Simulation summary

| Crystal | Space group | System | Method | Result |
|---|---|---|---|---|
| MgAgCl3 | P-31m | - | PET-OMat-S (machine-learned potential) | volume 25.2 Å³/atom |
| (10-10)-oriented AlSiO3 surface | P-31m, #162 | 16.4 Å film | DFT-PBEsol | computed band gap 3.75 eV |